Simulation summary

Calculations on WHfS4 [Cmm2] with r²SCAN+rVV10 yield a density of states N(E) averaged over approximately EF ± 0.4 eV of 0.486 states/eV per atom. Calculations on Cr8InGa [P4/m] (periodic 1/1 multilayer) with r2SCAN (remark: not the ground state; doubtful) yield a density of states N(E) averaged over approximately EF ± 0.4 eV of 0.684 states/eV per atom. Calculations on Sr2AgPdAu8 [P-6m2] (periodic 1/1 multilayer) with LDA (remark: doubtful) yield a density of states N(E) averaged over approximately EF ± 0.4 eV of 0.310 states/eV per atom. With PBEsol, we obtain for Ti4ZnRh [P4/mmm] (periodic 1/1 multilayer) a density of states N(E) averaged over approximately EF ± 0.4 eV of 0.728 states/eV per atom. Calculations on YZn2Ga2 [P4/nmm] with PBEsol yield a density of states N(E) averaged over approximately EF ± 0.4 eV of 0.252 states/eV per atom. Calculations on La4Zn2Al [R-3m] with HISS yield a density of states N(E) averaged over approximately EF ± 0.4 eV of 0.864 states/eV per atom. Calculations on Zr2WAu [P4/mmm] with rev-vdW-DF2 yield a density of states N(E) averaged over approximately EF ± 0.4 eV of 0.804 states/eV per atom. With PBEsol, we obtain for ZrHf2Se [Cmcm] a density of states N(E) averaged over approximately EF ± 0.4 eV of 0.617 states/eV per atom. Calculations on Nb2SnSiAs2 [P2_1/m] (periodic 2/2 multilayer) with LDA yield a density of states N(E) averaged over approximately EF ± 0.4 eV of 0.315 states/eV per atom. Calculations on Hf3Al [Pmmn] with LDA yield a density of states N(E) averaged over approximately EF ± 0.4 eV of 0.836 states/eV per atom. With PBEsol, we obtain for YNi4In [F-43m] a density of states N(E) averaged over approximately EF ± 0.4 eV of 0.772 states/eV per atom. Calculations on Zn2VSe4 [I-4] with WC yield a density of states N(E) averaged over approximately EF ± 0.4 eV of 0.314 states/eV per atom, a degree of spin polarisation around EF of 94.72 % and a highest spin moment of any atom of 1.003 μB. With LDA (VWN), we obtain for Pd5Ru [Cmmm] a density of states N(E) averaged over approximately EF ± 0.4 eV of 1.579 states/eV per atom. With LDA, we obtain for Ta2Ti2WRu3 [P4mm] (2 + 2 superlattice) a density of states N(E) averaged over approximately EF ± 0.4 eV of 0.603 states/eV per atom. Calculations on Ca2LuGeN [P4/mmm] with LAK yield a density of states N(E) averaged over approximately EF ± 0.4 eV of 0.057 states/eV per atom. Calculations on CaIrPtGe2 [P4/nmm] with HSE12s yield a density of states N(E) averaged over approximately EF ± 0.4 eV of 0.288 states/eV per atom.